In2SeS [Pmn21], -1.6% biaxial strain in the (001) plane
functional: HSE06@PBE
calculated minimum direct band gap: 2.180 eV

ScInN2 [R-3m], -2% biaxial strain in the (0001) plane
functional: r2SCANh
calculated minimum direct band gap: 3.579 eV